formula; case; functional; remark; thermochemical threshold energy at 0 K [eV]
gas-phase ion-pair formation e⁻ + SnH2(iPr) → SnH(iPr)⁺ + H⁻ + e⁻; -; B2GP-PLYP-D3(BJ)//ωB97X-D3(BJ); not checked against measurements; 8.99
C2F3⁺ formation from gas-phase C2F4 (e⁻ + C2F4 → C2F3⁺ + F + 2e⁻); parent molecule: tetrafluoroethylene; B2GP-PLYP-D3(BJ)//ωB97X-D3(BJ); "this method's mean absolute error is over its lab check's limit; a ground state's spin is unsure"; 15.30